First-principles data

substrate-free film of 2 cation layers cut parallel to (110) from crystalline TiO₂ of the α-PbO₂ structure type (Pbcn), indices based on a 4.5 × 5.5 × 4.9 Å unit cell, bare surfaces
functional: HSE06 on r²SCAN+rVV10 geometries
remark: not checked against measurements; these methods wrongly put other TiO2 phases below rutile
energy relative to bulk rutile (P42/mnm): 451.6 meV per cation
total energy of the uncleaved crystal relative to that of bulk rutile (space group P42/mnm): -6.7 meV per cation